Simulation summary

At the transition-state theory on optB88-vdW//r2SCAN+rVV10 (no better than guessing on published processes) level, the initial uptake of (2,4-dimethylpentadienyl)(ethylcyclopentadienyl)ruthenium after the inhibitor acetic acid (100 Pa; a full layer wherever it stays) on bare Ru(0001) versus amorphous SiO2 with 4.1 OH per nm² (precursor at 10 Pa) (remark: r2SCAN+rVV10 missed its lab check on sticking probabilities; first steps on ideal surfaces, not a film's selectivity; one patch of a glass that a learned potential made; the slab has a lower form; this approach missed its lab check on selectivity; uptake on Ru(0001) is rough; uptake on SiO2 is rough) shows an orders of magnitude by which uptake on Ru(0001) is faster than on SiO2 at 150 °C of -29.4.